When an In atom (bonded to 6 O at 2.11 to 2.33 Å) in amorphous InGaZnO4 (defect-free, quenched sample 4) is calculated with HSE06 on r²SCAN geometries (remark: such values missed their lab check, which had only other elements; a learned potential made the glass), the ¹¹⁵In nuclear quadrupole coupling constant (C_Q) is -160 MHz.